{"formula": "Sc₂H₃Br₃", "sg": "R32, rhombohedral", "xc": "vdW-DF-cx", "mh* (harmonic average over directions) [m_0]": 0.520}